DFT results

1. polar orthorhombic ZrO₂, arsenic at an interstitial site (Asᵢ): DFT-r2SCAN (remark: this charge state isn't settled) minimum As–O interatomic distance in charge state +5 1.80 Å, minimum As–O interatomic distance in charge state +3 1.74 Å, minimum As–O interatomic distance in charge state +1 1.83 Å
2. ferroelectric LiTaO3 (space group R3c), interstitial As: DFT-r2SCAN (remark: the guest may have taken a host atom's site) minimum As–O interatomic distance in charge state +3 1.94 Å, minimum As–O interatomic distance in charge state +1 2.02 Å
3. WO3 (space group P21/c), interstitial As: DFT-HSE06 minimum As–O interatomic distance in charge state +3 1.84 Å
4. anatase TiO2 (space group I41/amd), interstitial As: DD-RSH-CAM (remark: this charge state isn't settled) minimum As–O interatomic distance in charge state +5 1.70 Å, minimum As–O interatomic distance in charge state +3 1.78 Å, minimum As–O interatomic distance in charge state 0 1.86 Å